Simulation summary

Mg₆Se₄TeS in Cm was studied in SCAN+rVV10, where its reciprocal of the direction-averaged inverse hole effective mass equals 0.586 m₀ and its ΔE_mix vs. P3m1 Mg₃Se₂Te and P3m1 Mg₃Se₂S equals 2.389 meV/atom. Within vdW-DF2, GaSiO₃ in P-31m is found to have a reciprocal of the direction-averaged inverse hole effective mass of 0.564 m₀.